Compound  System  Theory  Remark  Result
InGaZnO₄ (amorphous, quench rate = 3 K/ps)  In atom (bonded to 5 O; 2.67 Å from the defect) at interstitial H (charge -1; as a hydroxyl; nearest metals Ga at 2.3 Å, Ga at 2.5 Å, In at 2.7 Å, In at 2.9 Å and Ga at 2.9 Å)  LAK on r²SCAN geometries  such values missed their lab check, which had only other elements; a learned potential made the glass; it may ionize in a larger cell; metals trap two of the electrons, and in HSE06 such forms are almost never as stable as charge +1; includes a lasting rearrangement of the glass  quadrupole coupling constant C_Q of ¹¹⁵In 141 MHz
amorphous-phase In₂O₃  In atom (bonded to 6 O; 2.88 Å from the defect) at interstitial H (charge +1; as a hydroxyl; nearest metals In at 2.9 Å, In at 2.9 Å, In at 2.9 Å, In at 3.1 Å and In at 3.1 Å)  HSE06 on r²SCAN geometries  such values missed their lab check, which had only other elements; a learned potential made the glass  quadrupole coupling constant C_Q of ¹¹⁵In -210 MHz
amorphous In-Ga-Zn oxide (In:Ga:Zn = 2:1:1)  In atom (bonded to 5 O; 3.34 Å from the defect) at interstitial H (charge -1; as H on metal; nearest metals Ga at 1.6 Å, Zn at 2.4 Å, In at 2.7 Å, In at 3.3 Å and In at 3.3 Å)  LAK on r²SCAN geometries  such values missed their lab check, which had only other elements; a learned potential made the glass; usually not the lowest form at this charge  quadrupole coupling constant C_Q of ¹¹⁵In 164 MHz
amorphous In-Ga-Zn oxide (In:Ga:Zn = 3:1:2)  In atom (bonded to 6 O; 3.24 Å from the defect) at interstitial H (charge -1; as H on metal; nearest metals Zn at 1.7 Å, Zn at 1.7 Å, In at 3.0 Å, In at 3.2 Å and Ga at 3.3 Å)  LAK on r²SCAN geometries  such values missed their lab check, which had only other elements; a learned potential made the glass; the structure isn't a minimum in HSE06; usually not the lowest form at this charge; includes a lasting rearrangement of the glass  quadrupole coupling constant C_Q of ¹¹⁵In -104 MHz
non-crystalline In–Ga–Zn oxide with [In]:[Ga]:[Zn] = 4:2:3  In atom (with a share of the trapped electrons; neighbours O at 2.07, 2.16, 2.19 and 2.23 Å; nearest metal In at 2.94 Å; 2.0 Å from the defect) at an O vacancy (charge 0; the missing O was bonded to 3 In; nearest metals In at 1.6 Å, In at 2.0 Å, In at 2.2 Å, Ga at 3.0 Å and Zn at 3.2 Å)  LAK on r²SCAN geometries  such values missed their lab check, which had only other elements; a learned potential made the glass; the sign means little, as η is near 1  quadrupole coupling constant C_Q of ¹¹⁵In 89 MHz; quadrupole asymmetry parameter η 0.99
a-In-Zn-O (cation ratio In:Zn = 5:1)  In atom (bonded to 5 O; 3.22 Å from the defect) at interstitial H (charge +1; as a hydroxyl; nearest metals Zn at 2.6 Å, In at 2.7 Å, Zn at 2.8 Å, In at 2.9 Å and In at 3.2 Å)  HSE06 on r²SCAN geometries  such values missed their lab check, which had only other elements; a learned potential made the glass  quadrupole coupling constant C_Q of ¹¹⁵In 376 MHz
non-crystalline In–Ga–Zn oxide with [In]:[Ga]:[Zn] = 4:1:1  In atom (neighbours O at 2.08, 2.12, 2.18, 2.20, 2.23 and 2.37 Å; nearest metal Zn at 3.15 Å; 2.9 Å from the defect) at interstitial H (charge +1; as a hydroxyl; nearest metals In at 2.4 Å, In at 2.8 Å, In at 2.8 Å, In at 2.9 Å and Ga at 3.0 Å)  LAK on r²SCAN geometries  such values missed their lab check, which had only other elements; a learned potential made the glass  quadrupole coupling constant C_Q of ¹¹⁵In -221 MHz; quadrupole asymmetry parameter η 0.78
a-In-Ga-O (cation ratio In:Ga = 3:1)  In atom (bonded to 6 O; 2.78 Å from the defect) at interstitial H (charge -1; as a hydroxyl; nearest metals In at 2.6 Å, In at 2.7 Å, In at 2.8 Å, In at 2.9 Å and In at 3.1 Å)  HSE06 on r²SCAN geometries  such values missed their lab check, which had only other elements; a learned potential made the glass; it may ionize in a larger cell; metals trap two of the electrons, and in HSE06 such forms are almost never as stable as charge +1; the sign means little, as η is near 1  quadrupole coupling constant C_Q of ¹¹⁵In 137 MHz
amorphous In-Ga-Zn oxide (In:Ga:Zn = 3:1:1)  In atom (bonded to 5 O; 2.86 Å from the defect) at an O vacancy (charge +2; the missing O was bonded to 2 In and 2 Zn; nearest metals Zn at 2.2 Å, Zn at 2.7 Å, In at 2.9 Å, Ga at 3.1 Å and Ga at 3.1 Å)  r²SCAN  such values missed their lab check, which had only other elements; a learned potential made the glass  quadrupole coupling constant C_Q of ¹¹⁵In 179 MHz; quadrupole asymmetry parameter η 0.43